Task: estimate the r2SCAN+rVV10 with HSE06 band edges result for the Tl2BeF4(100)/MoSe2(0001) heterointerface.
Answer: valence-band offset (Tl2BeF4 minus MoSe2) -1.65 eV and conduction-band offset (Tl2BeF4 minus MoSe2) 2.02 eV

Task: estimate the r2SCAN+rVV10 result for Fm-3m Ag(111) on Pnma SrCaSn(001).
Answer: minimum atom–atom distance between film and substrate 2.91 Å and potential step due to the interface dipole 2.02 eV

Task: estimate the r2SCAN+rVV10 with HSE06 band edges result for the Ba2ZnBi2(011)/KAuO2(011) heterointerface.
Answer: valence-band offset (Ba2ZnBi2 minus KAuO2) 2.93 eV and conduction-band offset (Ba2ZnBi2 minus KAuO2) 0.0585 eV

Task: estimate the r2SCAN+rVV10 with HSE06 band edges result for an Ir(111) coating on Sr-ended orthorhombic perovskite-type SrHfO3(010).
Answer: Schottky barrier height for electrons 2.87 eV

Task: estimate the r2SCAN result for SrAuGa [No. 44].
Answer: K0 53 GPa

Q: What does r2SCAN+rVV10 with HSE06 band edges give for Fm-3m Au(100) on Pnma GeS(100), fit 2 (remark: this method failed a lab check: a barrier's change between two metals on one substrate)?
A: The Schottky barrier height for electrons is 0.835 eV and the Schottky barrier height for holes is 0.853 eV.

Task: estimate the r2SCAN+rVV10 result for a film of ZnTe(110) on cubic C(110).
Answer: minimum atom–atom distance between film and substrate 2.01 Å

Q: What does r2SCAN+rVV10 give for Cs2GeO2Se [No. 11]?
A: The magnetization M is 0.00 μ_B/atom.

Task: estimate the r2SCAN+rVV10 result for a film of Be2C(111) on InP(111)A, fit 2.
Answer: W_sep 0.666 J m-2, minimum atom–atom distance between film and substrate 2.44 Å and potential step due to the interface dipole -0.445 eV

Q: What does r2SCAN+rVV10 with HSE06 band edges give for the SrCaGe(100)/ZnTe(110) heterointerface?
A: The valence-band offset (SrCaGe minus ZnTe) is 0.714 eV and the conduction-band offset (SrCaGe minus ZnTe) is -0.464 eV.

Task: estimate the r2SCAN+rVV10 with HSE06 band edges result for the Pd4Se(001)/polar orthorhombic ZrO2(100) contact (remark: this method failed a lab check: a barrier's change between two metals on one substrate).
Answer: Schottky barrier height for electrons 1.57 eV and Schottky barrier height for holes 3.93 eV

Task: estimate the r2SCAN+rVV10 with HSE06 band edges result for the Sc2C(01-11)/NdNbO4(110) contact (remark: this method failed a lab check: a barrier's change between two metals on one substrate; 4f levels left out).
Answer: Schottky barrier height for electrons 0.645 eV and Schottky barrier height for holes 4.54 eV